| Crystal | Space group | Case | Theory | Lowest optical phonon at the zone centre (negative if imaginary) [cm⁻¹] |
|---|---|---|---|---|
| GeS | - | sheet, +0.5% biaxial strain in its plane | SevenNet-0 (machine-learned potential) | 58.90 |
| Al₃InN₄ | No. 215 | 4.5 GPa | PET-MAD-S 1.6 (machine-learned potential) | 207.1 |